the reaction MoH(Cp)* → Mo(Cp)* + H* on Mo/Si-terminated tetragonal MoSi2(110) by harmonic transition-state theory on optB88-vdW//rev-vdW-DF2 (remark: the same calculation in rev-vdW-DF2 missed its lab check on barriers) => log₁₀ of the forward rate constant kf (s⁻¹) at 200 °C 6.6, log₁₀ of the forward rate constant kf (s⁻¹) at 300 °C 8.0, log₁₀ of the forward rate constant kf (s⁻¹) at 400 °C 8.9, log10 of the site-normalized backward rate constant in s⁻¹ at unit coverages, 300 °C 13.0
bare W(110), ordered monolayer of the thiol C6H6S (R-SH → RS* + ½ H2, R = phenyl), 4.04 molecules per nm², 2 per cell by rev-vdW-DF2 (remark: a ring has leant over, and binds through its carbons) => average number of bonds to the surface 5.5 per molecule, mean bonding distance between carbon in the molecule and tungsten in the surface 2.42 Å